First-principles data

Task: estimate the r2SCANh result for KAgReCl<sub>6</sub> in No. 149 (remark: doubtful).
Answer: theoretical VBM–CBM gap 2.5 eV

Q: What does AM05 give for a neutral S vacancy in FeCo2S4 in I41/amd (28-atom cell)?
A: The DOS near E<sub>F</sub> (about ±0.4 eV) is 0.828 states/eV per atom, the spin polarization near E<sub>F</sub> is -24.55 %, the total spin moment per cell is 9.783 μ_B and the maximum site-projected spin moment is 2.897 μ_B.

Task: estimate the PBEsol result for Zr<sub>2</sub>GaSe<sub>3</sub>S in No. 12.
Answer: average volume per atom 24 Å3/atom

Q: What does PBEsol give for a (110)-oriented surface of Sc<sub>3</sub>Pd<sub>2</sub>Zn in No. 123 (d<sub>slab</sub> = 4.7 Å)?
A: The work function is 3.5 eV.

Task: estimate the HISS+SOC result for a (100)-oriented surface of Pb<sub>4</sub>SnS<sub>3</sub>Se<sub>2</sub> in No. 44 (d<sub>slab</sub> = 8.4 Å).
Answer: theoretical minimum direct band gap 1.493 eV

Q: What does HSE06 give for TiNbCo<sub>2</sub>Cu in No. 26?
A: The E<sub>form</sub> is 0.1 eV/atom.

Q: What does PBEsol give for InBi<sub>2</sub> in No. 191 (remark: doubtful)?
A: The DOS near E<sub>F</sub> (about ±0.4 eV) is 0.544 states/eV per atom.

Task: estimate the MACE-MPA-0 (machine-learned potential) result for a neutral Mn vacancy in MnHgSe2 in P63/mmc (32-atom cell, from the pure elements).
Answer: E<sub>form</sub> 2.6 eV

Task: estimate the r2SCAN result for a (110)-oriented surface of MgZrZn<sub>2</sub> in No. 123 (d<sub>slab</sub> = 8.7 Å).
Answer: DOS near E<sub>F</sub> (about ±0.2 eV) 0.609 states/eV per atom

Q: What does optB88-vdW give for a two-dimensional structure of TiPtSe<sub>4</sub> in No. 12 (1 monolayer)?
A: The CBM depth below vacuum is 4.9 eV.

Task: estimate the r2SCAN result for SrTiVO<sub>5</sub> in No. 15.
Answer: lattice parameter a 6.719 Å, b 9.227 Å and c-axis length 7.216 Å

Task: estimate the BEEF-vdW result for a neutral Yb-site vacancy (V<sub>Yb</sub>) in YbNi<sub>2</sub>Si<sub>2</sub> in No. 139 (25-atom cell, chemical potentials of the pure elements) (remark: doubtful: it includes the strain energy of another functional's geometry).
Answer: E<sub>form</sub> 3.6 eV

Q: What does vdW-DF-C09 give for a (311)-oriented surface of face-centered cubic Pd (d<sub>slab</sub> = 10.5 Å)?
A: The DOS near E<sub>F</sub> (about ±0.2 eV) is 2.225 states/eV per atom.

Task: estimate the LDA result for a neutral Mg interstitial (Mg<sub>i</sub>) in MgInBi in No. 216 (periodic cell with 24 atoms).
Answer: maximum site-projected spin moment 0.000 μ_B

Q: What does r2SCAN give for a neutral Ta-on-Nb antisite in HfTa4Nb2C7 in C2/m (28-atom cell, from the pure elements)?
A: The E<sub>form</sub> is -0.1 eV.

Q: What does PBEsol+DMFT give for Mg<sub>2</sub>NiS<sub>4</sub> in No. 74?
A: The largest screened d-shell local moment in the paramagnetic phase is 0.097 μ_B, the maximum equal-time d-shell moment is 1.129 μ_B and the QP mass enhancement is 1.080.

Task: estimate the r2SCAN+rVV10 result for ScVFe<sub>4</sub> in No. 216 (remark: doubtful).
Answer: DOS near E<sub>F</sub> (about ±0.4 eV) 0.737 states/eV per atom, spin polarization near E<sub>F</sub> -37.99 % and maximum site-projected spin moment 2.607 μ_B

Task: estimate the PBEsol result for a Ga dopant on a Ta site (Ga<sub>Ta</sub>) (6-fold site) in ε-TaN in No. 189 (1 of 18 replaced).
Answer: DOS near E<sub>F</sub> (about ±0.4 eV) 0.136 states/eV per atom

Q: What does r2SCAN give for a (010)-oriented surface of VPd<sub>6</sub>Cu<sub>5</sub> in No. 65 (d<sub>slab</sub> = 11.7 Å)?
A: The surface energy is 1.6 J/m2.

Task: estimate the r2SCAN result for a Zr dopant on a Ti site (Zr<sub>Ti</sub>) (site 3 of 3) in HfNbTi<sub>3</sub>C<sub>5</sub> in No. 160 (1 of 12 replaced).
Answer: substitution energy 0.3 eV

Q: What does HSE06 give for a neutral Ge-site vacancy (V<sub>Ge</sub>) in Ti<sub>6</sub>IrGe<sub>2</sub> in No. 189 (27-atom cell, chemical potentials of the pure elements) (remark: doubtful: it includes the strain energy of another functional's geometry)?
A: The E<sub>form</sub> is 4.0 eV.

Task: estimate the BEEF-vdW result for Si in No. 96.
Answer: median optical transition energy 3.014 eV

Q: What does HSE06 give for BaPbCr2O8 in I-4?
A: The theoretical VBM–CBM gap is 3.6 eV.

Q: What does PBEsol give for CuZnP<sub>2</sub>O<sub>7</sub> in No. 15?
A: The maximum site-projected spin moment is 0.648 μ_B.

Q: What does LDA give for a (100)-oriented surface of TiPd<sub>3</sub> in No. 139 (d<sub>slab</sub> = 3.9 Å)?
A: The work function is 4.9 eV.

Q: What does rVV10 give for a Mg dopant on a Ta site (Mg<sub>Ta</sub>) (site 1 of 2) in 6R-TaSe<sub>2</sub> in No. 160 (1 of 8 replaced) (remark: doubtful: the cells may differ in a second way, such as a distortion that only some of them made, so their differences needn't come from the stated change)?
A: The DOS near E<sub>F</sub> (about ±0.4 eV) is 0.483 states/eV per atom.

Task: estimate the r2SCAN result for a neutral O interstitial (O<sub>i</sub>) in FeAg<sub>2</sub>CuO<sub>4</sub> in No. 10 (periodic cell with 32 atoms) (remark: doubtful).
Answer: maximum host-atom displacement 0.515 Å

Q: What does PBEsol give for a Cd dopant on a Ca site (Cd<sub>Ca</sub>) in CaAl<sub>2</sub>O<sub>4</sub> in No. 11 (1 of 4 replaced)?
A: The substitution energy is 4.5 eV.

Q: What does PBEsol give for a neutral P-site vacancy (V<sub>P</sub>) (9-fold site) in FeCo<sub>6</sub>P<sub>4</sub> in No. 187 (33-atom cell, chemical potentials of the pure elements) (remark: not the ground state)?
A: The E<sub>form</sub> is 4.2 eV.

Task: estimate the r2SCAN+SOC result for LaAgOSe in No. 129.
Answer: theoretical largest energy gap near the Fermi level 1.580 eV and theoretical occupied-unoccupied gap 1.580 eV

Task: estimate the AM05 result for a Si dopant on a P site (Si<sub>P</sub>) (site 3 of 4) in In<sub>2</sub>PAs in No. 156 (1 of 12 replaced) (remark: doubtful).
Answer: total spin moment per cell 0.005 μ_B and maximum site-projected spin moment 0.001 μ_B

Task: estimate the PBEsol result for a (11-20)-oriented surface of SrCaPtAl in No. 160 (d<sub>slab</sub> = 6.5 Å).
Answer: work function 3.1 eV